{"formula": "Nb4Mo2SiGe3", "sg": "Amm2", "xc": "PBEsol", "K0 [GPa]": 205}
{"formula": "CdNb2O6", "sg": "C2/m", "xc": "PBEsol", "K0 [GPa]": 112}
{"formula": "Ga2AuLa3", "sg": "P4/mmm", "xc": "PBEsol", "K0 [GPa]": 62}
{"formula": "Fe2ScCP", "sg": "Cmcm", "xc": "PET-OMat-S (machine-learned potential)", "K0 [GPa]": 207}
{"formula": "Ag3RbCs2As2", "sg": "R-3m", "xc": "PET-MAD-S 1.6+D3(BJ) (machine-learned potential)", "K0 [GPa]": 22}
{"formula": "Cu7Au", "sg": "P-6m2", "xc": "EAM (force field)", "K0 [GPa]": 174}
{"formula": "AlAu2Ca", "sg": "Pnma", "xc": "PBEsol", "K0 [GPa]": 81}
{"formula": "Sb4O2S2TeSe", "sg": "Cm", "xc": "rev-vdW-DF2", "K0 [GPa]": 27}
{"formula": "Cs2TlSb", "sg": "Imm2", "xc": "PBEsol", "K0 [GPa]": 13}
{"formula": "Fe6Cr2MoMn3", "sg": "Immm", "xc": "PBEsol", "K0 [GPa]": 247}
{"formula": "CuKTe", "sg": "P-6m2", "xc": "PBEsol", "K0 [GPa]": 33}
{"formula": "PdPtRhTi", "sg": "P-1", "xc": "PET-OMat-S (machine-learned potential)", "K0 [GPa]": 214}
{"formula": "Cu4Co2Ni5", "sg": "Cm", "xc": "MACE-MPA-0 (machine-learned potential)", "K0 [GPa]": 172}
{"formula": "MnCrSb2O8", "sg": "Cmmm", "xc": "PET-OMat-S (machine-learned potential)", "remark": "not the ground state", "K0 [GPa]": 164}
{"formula": "Ba4GeTeBr2", "sg": "P2/m", "xc": "PBEsol", "K0 [GPa]": 22}
{"formula": "Pd2NiF8", "sg": "C2/m", "xc": "PBEsol", "remark": "not the ground state", "K0 [GPa]": 68}